First-principles data

| crystal | symmetry | theory | remark | magnetization M [μB per atom] |
|---|---|---|---|---|
| CsRh2P2 | I4/mmm | r2SCAN+rVV10 | - | 0.0 |
| TlBO3 | Cmcm, #63 | r2SCAN+rVV10 | - | 0.0 |
| EuBa2O3 | P-3m1, #164 | r2SCAN meta-GGA | - | 0.0 |
| Sn2Cu2ZrMg | P-4m2, #115 | r2SCAN meta-GGA | - | 0.0 |
| Zn2ScO2N | P-3m1 | r2SCAN meta-GGA | - | 0.0 |
| BaLi2I4 | Cccm, #66 | r2SCAN+rVV10 | - | 0.0 |
| SnRhCu2 | F-43m, #216 | r2SCAN meta-GGA | - | 0.0 |
| rhombohedral double perovskite TaScPb2O6 | - | r2SCAN meta-GGA | - | 0.0 |
| AgSrGe | Pnma, #62 | DFT (PBE) | - | 0.0 |
| AgYO2 | R-3m, #166 | r2SCAN meta-GGA | - | 0.0 |
| 2H-CuYO2 | P6_3/mmc, #194 | r2SCAN+rVV10 | - | 0.0 |
| Ta3ScN6 | C2/m, #12 | r2SCAN meta-GGA | - | 0.0 |
| ScBa3Te5 | P6_3/mcm, #193 | r2SCAN+rVV10 | - | 0.0 |
| rhombohedral MoB2 | - | r2SCAN meta-GGA | - | 0.0 |
| Ru3CeC | Pm-3m, #221 | r2SCAN meta-GGA | - | 0.0 |
| YOCl | P4/nmm, #129 | HSE06+D3 | - | 0.0 |
| KSrAl5Ge | P4/nmm | r2SCAN+rVV10 | - | 0.0 |
| Pd6InPo2 | P4mm | r2SCAN meta-GGA | - | 0.0 |
| ScAlCS | P63mc | r2SCAN+rVV10 | - | 0.0 |
| HfSi2 | Pmmn, #59 | r2SCAN meta-GGA | - | 0.0 |
| AgSrBaSi | Pmmn, #59 | DFT (PBE) | - | 0.0 |
| Al9Co2 | P2_1/c, #14 | r2SCAN meta-GGA | - | 0.0 |
| Th10Sn7 | P-31m | DFT (PBE) | - | 0.0 |
| PbBeF6 | P21/c | r2SCAN meta-GGA | - | 0.0 |
| NiAs-type IrTe | - | DFT (PBE) | - | 0.0 |
| antifluorite K2PtCl6 | Fm-3m | r2SCAN+rVV10 | - | 0.0 |
| KVO3 | Pbcm | r2SCAN meta-GGA | - | 0.0 |
| AlPt2Rh4Mg6 | I4/mmm, #139 | r2SCAN meta-GGA | - | 0.0 |
| CdCuTi2 | P4mm, #99 | r2SCAN meta-GGA | - | 0.0 |
| monoclinic GdAl3B4O12 | C2, #5 | r2SCAN meta-GGA | the magnetic order is undecided | 0.3 |
| Ti7N8 | Fm-3m, #225 | r2SCAN meta-GGA | - | 0.0 |
| SrTlBr3 | Cmcm, #63 | r2SCAN+rVV10 | - | 0.0 |